Simulation summary

a mean-field microkinetic model on optB88-vdW//rev-vdW-DF2 (worse than guessing on published processes) run on Ru(acac)3/H2O thermal ALD process for Ru on Ru(10-15), doses: 10 Pa for 2 s then 100 Pa for 10 s, with 5 s purges, acac: acetylacetonate (remark: this model missed its lab check; every site acts as a step edge in the model; the precursor already loosens a ligand as it lands; the model has no sink for the precursor's carbon, so any that stays limits growth; no growth of Ru, with solid RuO2 favoured; that may be false, as this functional puts deposition too far uphill; not yet steady) finished: net per-cycle Ru growth at 100 °C = 0.00 atoms/nm²